Calculated properties

At the DFT (r2SCAN) level, ScCdInO4 [R3m, #160] (at 7.5 GPa) shows an atomic volume of 13.1 Å^3/atom.
At the MACE-MPA-0 (machine-learned potential) level, ZrNiSi2 [Pmn21] shows an atomic volume of 14.3 Å^3/atom.